We ran PBE on rock-salt NbC in Fm-3m (-0.8% biaxial strain in the (001) plane) and found that its density of states N(E) averaged over approximately E_F ± 0.2 eV is 0.366 states/eV per atom, its average Fermi velocity is 8.094 10⁵ m/s, its strain-induced change in total energy is 3.418 meV/atom and its mean biaxial stress (tension positive) is -6.145 GPa.